Compound, Space group, System, Method, Result
In-Al compound InAl₅, "C2/m, monoclinic", +3% uniaxial deformation along [001], PBE, maximum first-shell bond length around aluminum 3.112 angstrom; average transverse strain -1.489 %
scandium orthoaluminate (ScAlO₃), "Cm, monoclinic", +1.5% biaxial strain parallel to (100), PBEsol, maximum first-shell bond length around aluminum 2.155 angstrom; εzz (z normal to the (100) plane) -1.867 %
Ga5AlAs6, Cm, +0.75% biaxial strain in the (001) plane, PBE, maximum first-shell bond length around aluminum 2.496 angstrom; εzz (z normal to the (001) plane) -0.344 %
AlGaB2N4, Amm2, -1% uniaxial strain along [001], PBEsol, maximum first-shell bond length around aluminum 1.848 angstrom; average transverse strain 0.301 %